Calculated properties

Ag2AsSe3 (Imm2) by DFT-PBEsol -> volume per atom 25 Å^3/atom
Ir2Pd2Co3NiSi4 (Fmm2) by DFT-PBEsol -> volume per atom 12 Å^3/atom